Computed values

[r²SCAN] CaSn(BO3)2 (R-3): Fröhlich coupling constant α for electrons = 2.66, e⁻ polaron binding energy = 181 meV, electron polaron effective mass = 1.2 m₀, Fröhlich coupling constant α for holes = 6.19, average ħω_LO = 66 meV
[r²SCAN] Ca2NF (Fd-3m): ω_max = 568 cm^-1, highest longitudinal-optic mode frequency at the Brillouin zone centre = 568 cm^-1, ⟨ωph⟩ = 259 cm^-1, Debye temperature from the mean lattice vibrational frequency = 497 K, widest gap in the phonon density of states = 0 cm^-1, zero-point energy = 48.2 meV atom⁻¹
[r²SCAN+rVV10] WSeS (P-3m1): ω_max = 425 cm^-1, ⟨ωph⟩ = 236 cm^-1, Debye temperature from the mean lattice vibrational frequency = 453 K, widest gap in the phonon density of states = 42 cm^-1, zero-point energy = 43.9 meV atom⁻¹, isochoric specific heat capacity (298 K) = 0.225 J g⁻¹ K⁻¹
[r²SCAN] Ti2Si (P-62m): Ti-projected mean phonon frequency = 238 cm^-1, Si-projected mean phonon frequency = 318 cm^-1
[r²SCAN] InGa7N8 (Cm): percent a-axis strain at 1% volumetric strain = 0.32, per cent change in b-axis length for a unit-cell volume change of 1 per cent = 0.34, axial strain εc (%) at a volume strain of 1% = 0.33
[r²SCAN] SrCu2(BO3)2 (I-42m), temp. 300 K: ω at 50% κph accumulation (100 nm grains) = 126 cm^-1, ω at 90% κph accumulation (100 nm grains) = 412 cm^-1
[r²SCAN] MgZn2F6 (P42/mnm): band center of the strongest IR absorption = 428 cm^-1, integrated molar absorption coefficient of the strongest IR band = 605 km/mol, total IR intensity = 2170 km/mol, highest polar longitudinal optical phonon frequency = 554 cm^-1
[HSE06 + spin-orbit coupling] Ag6SeSF2 (P1), n-type carriers: Seebeck coefficient at 900 K and a carrier concentration of 1e+18 cm⁻³ = -543 uV/K, Seebeck coefficient at 900 K and a carrier concentration of 1e+19 cm⁻³ = -348 uV/K, Seebeck coefficient at 900 K and a carrier concentration of 1e+20 cm⁻³ = -175 uV/K
[HSE] PbSe2 (Pa-3): clamped-ion dielectric permittivity ε(∞) = 9.95, n = 3.15, birefringence δ = 0.000, sub-gap reflectivity R = 0.269, electronic contribution to the polarizability = 16.5 Å³ per formula unit
[r²SCAN+rVV10] Ba3Sb2P (P-62m): ω_max = 374 cm^-1, ⟨ωph⟩ = 106 cm^-1, Debye temperature from the mean lattice vibrational frequency = 203 K, widest gap in the phonon density of states = 171 cm^-1, zero-point energy = 19.7 meV atom⁻¹, isochoric specific heat capacity (298 K) = 0.212 J g⁻¹ K⁻¹
[r²SCAN] K2Li14Zr3O14 (Immm): percent a-axis strain at 1% volumetric strain = 0.21, per cent change in b-axis length for a unit-cell volume change of 1 per cent = 0.43, axial strain εc (%) at a volume strain of 1% = 0.36
[r²SCAN] Zr2Pd2GaSb (I-42d): maximum thickness-shear electromechanical coupling coefficient k² = 0.7 %, largest effective e31 of a substrate-clamped film = 0.31 C/m2, largest piezoelectric energy harvesting (PEH) figure of merit = 0.48 GPa